Simulation summary

formula	symmetry	case	method	result
K2CaCdSb2	P-4m2	+2.4% uniaxial strain along [100]	HSE06 hybrid DFT	volume 35.5 Å³/atom
Zn5Cu4	I4/mmm	-	MACE-MPA-0 (machine-learned potential)	VRH shear modulus G 31.77 GPa; VRH Young's modulus 86.23 GPa; elastic stiffness coefficient c11 159.0 GPa; elastic stiffness coefficient c12 52.75 GPa; elastic stiffness coefficient c13 95.18 GPa; elastic stiffness coefficient c33 105.0 GPa